DFT results

## NbRu2Al intermetallic (P4/mmm)
GGA-PBEsol results
D_calc: 9.326 g/cm³
nearest-neighbor distance averaged over all atoms: 2.651 angstrom
lattice constant a: 4.286 angstrom
c-axis length: 3.122 angstrom
average distance from the Nb site to its 8 nearest neighbors: 2.651 angstrom

## Cs3Bi (Fm-3m)
GGA-PBEsol results
bulk modulus K: 10 GPa

## molybdenum boride MoB (P-6m2)
PET-OMAD-S (machine-learned potential) results
enthalpy of formation: -0.08 eV per atom
lab value: MoB (phase not stated): formation enthalpy -21 kcal/mol (298 K)

## PtCu3 (Pm-3m)
GGA-PBE results
DOS near EF (about ±0.2 eV): 0.445 states/eV per atom
mean Fermi velocity ⟨vF⟩: 5.303 10⁵ m/s

## sodium mercury oxide Na2HgO2 (I4/mmm), under biaxial strain of -3% in the (001) plane
GGA-PBEsol results
remark: doubtful
hole eff. mass (directional harmonic avg.): 1.820 m_e

## CNNb2 (P4/mmm)
r²SCAN results
mean atomic volume: 11.0 Å3/atom

## half-Heusler AsCoTi
GGA-PBEsol results
remark: without LO-TO splitting
highest Γ-point phonon frequency: 294 cm-1

## zinc oxide ZnO, -1% [0001] uniaxial strain
PBEsol+D3 results
strain energy: 0.636 meV atom⁻¹
σ (uniaxial, tension positive): -1.646 GPa